- Ga3AlPBi3 [Cm]: PBE crystallographic density Dx 6.213 g/cm^3, average distance from each atom to its closest neighbor 2.588 Å, a 14.53 Å, lattice constant b 4.390 Å, cell length c 7.611 Å, conventional unit cell angle β 100.0 °
- RuNiAl2 [P4/mmm]: PW91 elastic stiffness coefficient c13 122.5 GPa, elastic stiffness coefficient c33 318.9 GPa, elastic stiffness coefficient c44 112.8 GPa
- ordered Si0.75Ge0.25O2 [No. 47], +1.5% strain along [100], no Poisson relaxation: LDA theoretical minimum direct band gap 3.554 eV
- monoclinic HfO2 [P21/c], -1% biaxial strain in the (100) plane: GW (G₀W₀@PBE) theoretical electronic band gap 5.5 eV [experiment: unstrained HfO2 (monoclinic, P21/c): band gap 5.7 eV]
- gallium(III) arsenide (GaAs): PBE a 5.748 Å, crystallographic density Dx 5.060 g/cm^3, average distance from each atom to its closest neighbor 2.489 Å, shortest Ga–neighbor distance in the first coordination shell 2.489 Å, maximum first-shell bond length around gallium 2.489 Å [experiment: a = 5.63 Å (zinc blende), density 5.32 g/cm³ (cubic, 298 K)]
- HfTaSiGe [No. 31]: PBE crystallographic density Dx 10.95 g/cm^3, average distance from each atom to its closest neighbor 2.653 Å, a 3.664 Å, lattice constant b 7.790 Å, cell length c 4.890 Å, mean distance between the hafnium site and the 11 closest atoms 2.935 Å
- ordered Hf0.4Zr0.6O2 [No. 139]: PW91 average electron effective mass 0.86 mₑ
- ordered AlAs0.8Sb0.2 [No. 160]: MACE-MPA-0+D3(BJ) (machine-learned potential) cell volume per atom 24 A^3/atom
- Ir2CoNi5Si8 [Pm], at 1.5 GPa: PET-OMAD-S (machine-learned potential) cell volume per atom 12 A^3/atom
- iron indium oxide Fe2InO4 [No. 166], -3% (0001) biaxial strain: PET-OMat-S (machine-learned potential) cell volume per atom 12 A^3/atom
- ordered BaZr0.5Ti0.5O3 [No. 99], -1% strain applied along the [100] axis: rigid-ion Morse (force field) (remark: doubtful) elastic strain energy 1.142 meV per atom, uniaxial stress (tension positive) -2.674 GPa
- ordered Zr0.5Ti0.5NbN2 [No. 160], +1% (0001) biaxial strain: optB88-vdW D(E) averaged from about 0.2 eV below to about 0.2 eV above EF 0.406 states/eV per atom